{"compound": "Ba3SrI4Br4", "space_group": "Pm, monoclinic", "method": "GGA-PBEsol", "hole mass (harmonic mean over directions) [m_e]": 0.776, "shear modulus (Hill average) [GPa]": 13.37, "Young's modulus (Hill average) [GPa]": 34.89, "highest zone-centre vibration of the computed cell [cm⁻¹]": 127.3, "energy of mixing from BaIBr and SrIBr in the Pnma structure [meV/atom]": 3.059, "Poisson's ratio (Hill average)": 0.304}
{"compound": "Sr2LaNbO6", "space_group": "C2/m, monoclinic", "method": "vdW-DF-cx", "hole mass (harmonic mean over directions) [m_e]": 3.140}
{"compound": "LiOsF6", "space_group": "P312, trigonal", "method": "GGA-PBEsol", "remark": "doubtful", "hole mass (harmonic mean over directions) [m_e]": 6.135}
{"compound": "LiAuF4", "space_group": "I4/mcm, tetragonal", "method": "LDA", "hole mass (harmonic mean over directions) [m_e]": 1.881, "elastic constant C11 [GPa]": -31.77, "elastic constant C12 [GPa]": 171.5, "elastic constant C13 [GPa]": 47.30, "elastic constant C33 [GPa]": 155.3}
{"compound": "Mg5SSe4", "space_group": "Immm, orthorhombic", "method": "PBEsol+D3(BJ)", "hole mass (harmonic mean over directions) [m_e]": 0.572}
{"compound": "PbWO5", "space_group": "Cm, monoclinic", "method": "AM05", "hole mass (harmonic mean over directions) [m_e]": 1.567}
{"compound": "Ag2InGaSe4", "space_group": "I-42m, tetragonal", "method": "r2SCAN+D3(BJ)-ATM", "hole mass (harmonic mean over directions) [m_e]": 0.140}
{"compound": "Au2HPS4", "space_group": "P1, triclinic", "method": "r²SCAN", "hole mass (harmonic mean over directions) [m_e]": 1.315, "shear modulus (Hill average) [GPa]": 4.76, "Young's modulus (Hill average) [GPa]": 11.48, "Poisson's ratio (Hill average)": 0.207, "longitudinal speed of sound in a polycrystal [km/s]": 1.640}